With r²SCAN, we obtain for TiTaNi2Al4 in Pmm2 a heat of formation of -0.3 eV per atom.
Calculations on AlYO3 in C2/m with r²SCAN yield a heat of formation of -3.5 eV per atom. Measurements on AlYO3 (perovskite, Pnma) find a formation enthalpy of -1813.4 kJ/mol (298 K).
Calculations on AgSnSb in Pbca with r²SCAN (remark: doubtful: it includes the strain energy of another functional's geometry) yield a heat of formation of 0.1 eV per atom.
Calculations on YSc₂PtGa₃Ge₂ in Amm2 with HSE06 (remark: doubtful: it includes the strain energy of another functional's geometry) yield a heat of formation of -0.9 eV per atom.
With r²SCAN, we obtain for ZrSe2 in Pca21 a heat of formation of -1.4 eV per atom.
With r²SCAN, we obtain for Cs₂Ti₂TeSe₃ in P1 a heat of formation of -1.4 eV per atom.
Calculations on Y2ScInN4 in Pmm2 with r²SCAN yield a heat of formation of -1.5 eV per atom.
Calculations on Ba₂SiS₄ in Ama2 with PET-OMat-S (machine-learned potential) yield a heat of formation of -1.6 eV per atom.